ωB97M-V/SMD//B3LYP-D4 predicts that Si–Si bond oxidation by H2O2 in water (Si(OH)3-Si(GeH3)3 cluster model of SiGe) (3 further explicit waters, etchant at 1 mol/L, multistep oxidation) (remark: this method missed its lab check) has a Gibbs energy of the reactant complex relative to the separated reactants (25 °C) of 19.7 kJ/mol, a Gibbs energy of the intermediate relative to the separated reactants (adduct, 25 °C) of 74.0 kJ/mol, a Gibbs energy of the second transition state relative to the separated reactants (Si-O forms, Si-Si breaks, O-O breaks and 2 H transfers, 25 °C) of 98.3 kJ/mol and a Gibbs energy of the product complex relative to the separated reactants (25 °C) of -505.2 kJ/mol.